Calculated properties

compound; symmetry; functional; remark; result
CaS(100) (Fm-3m) grown on AgInS2(101) (I-42d); -; r2SCAN+rVV10; -; "work of interfacial separation 0.434 J m-2; shortest interatomic distance across the interface 2.59 Å; interface dipole -1.34 eV"
amorphous Sr2Ta2O7 on a GaN substrate; -; r2SCAN with hybrid band edges; a learned potential made the glass; hole barrier height 1.30 eV
RuGa2(001) (Fddd)/CaCd2Sb2(0001) (P-3m1) heterostructure; -; r2SCAN+rVV10 with HSE06 band edges; -; "valence band offset (RuGa2 relative to CaCd2Sb2) 0.564 eV; conduction band offset (RuGa2 relative to CaCd2Sb2) 0.574 eV"
Fm-3m SrF2(111) on P63/mmc WS2(0001); -; r2SCAN+rVV10; -; "work of interfacial separation 0.268 J m-2; shortest interatomic distance across the interface 2.94 Å; interface dipole 0.193 eV"
BaSi gate electrode on amorphous Al2O3; -; DFT (r2SCAN); a learned potential made the glass; "vacuum work function of the electrode cleaved from the insulator 2.32 eV; rigid work of separation 1.67 J m-2"
YB12(100) (Fm-3m) contact on C(100) (Fd-3m); -; r2SCAN+rVV10 with HSE06 band edges; this method failed a lab check: a barrier's change between two metals on one substrate; "n-SBH 4.44 eV; p-SBH 0.866 eV"
La/GaSb(110) Schottky junction; -; DFT (r2SCAN); -; specific interfacial energy -3.61 J m-2
amorphous HfMgO3 on 4H-SiC; -; dielectric-dependent PBE0; a learned potential made the glass; calculated Eg of the dielectric 6.17 eV
PtRhCoFe6Mn; P4mm; DFT (r2SCAN); -; "calculated density 9.82 g/cm3; formation energy ΔEcp relative to the most competing phases 52 meV per atom; cohesion energy 4.92 eV/atom; N(EF) 0.36 per eV per atom"
FeGa3(001) (P42/mnm) grown on ZnCl2(010) (Pna21); -; r2SCAN+rVV10; -; "work of interfacial separation 1.06 J m-2; shortest interatomic distance across the interface 2.33 Å; interface dipole -0.221 eV"
HfYN2F; P-3m1; DFT (r2SCAN); -; "calculated density 8.11 g/cm3; formation energy ΔEcp relative to the most competing phases 90 meV per atom; cohesion energy 6.72 eV/atom"
GdVO4(100) (I41/amd) grown on CdTe(110) (F-43m); -; r2SCAN+rVV10; -; "work of interfacial separation 0.592 J m-2; shortest interatomic distance across the interface 2.30 Å; interface dipole -0.0476 eV"
Fm-3m LaS(100) on P4/mmm CoPt(001); -; r2SCAN+rVV10; -; "work of interfacial separation 2.63 J m-2; shortest interatomic distance across the interface 2.81 Å; Φ(LaS) − Φ(CoPt) -3.27 eV"
P2/c ZnWO4(010) on P212121 ZnO2H2(001); -; r2SCAN+rVV10; -; "work of interfacial separation 1.33 J m-2; shortest interatomic distance across the interface 1.97 Å; interface dipole -0.343 eV"
SrSe(100) (Fm-3m)/AlSb(100) (F-43m) heterostructure; -; r2SCAN+rVV10 with HSE06 band edges; -; "valence band offset (SrSe relative to AlSb) -1.79 eV; conduction band offset (SrSe relative to AlSb) -0.402 eV"
BaO(100) (Fm-3m)/Sb2Se3(100) (Pnma) heterostructure; -; r2SCAN+rVV10 with HSE06 band edges; -; "valence band offset (BaO relative to Sb2Se3) 0.510 eV; conduction band offset (BaO relative to Sb2Se3) 2.40 eV"
Fm-3m AgCl(100) on I41/a SrMoO4(001); -; r2SCAN+rVV10; -; "work of interfacial separation 0.668 J m-2; shortest interatomic distance across the interface 2.40 Å; interface dipole 0.0824 eV"
Ti2GaC(0001) (P63/mmc) grown on CaSb2O6(10-11) (P-31m); -; r2SCAN+rVV10; -; "shortest interatomic distance across the interface 1.84 Å; interface dipole 0.0955 eV"
NiGe/Si(001) Schottky junction; -; r2SCAN with HSE06 band edges; -; "n-SBH 0.560 eV; p-SBH 0.559 eV"
HfS2(0001) (P-3m1)/SnS2(0001) (P-3m1) heterostructure, fit 2; -; r2SCAN+rVV10 with HSE06 band edges; -; "valence band offset (HfS2 relative to SnS2) 0.486 eV; conduction band offset (HfS2 relative to SnS2) 0.0489 eV"
WSeS on WS2; -; r2SCAN+rVV10 with HSE06 band edges; this method failed a lab check: barrier for holes; valence band offset (WS2 relative to WSeS) 0.0522 eV
Fm-3m Al(100) on P-3m1 La2O3(0001), fit 2; -; r2SCAN+rVV10; this method failed a lab check: work of separation; work of interfacial separation 1.09 J m-2
Ti4Ni2O; R3m; DFT (r2SCAN); the magnetic order is undecided; total magnetic moment per atom 0.4 Bohr magnetons per atom
PtSi(100) (Pnma) grown on CuSbS2(001) (Pnma); -; r2SCAN+rVV10; this method failed a lab check: work of separation; work of interfacial separation 1.74 J m-2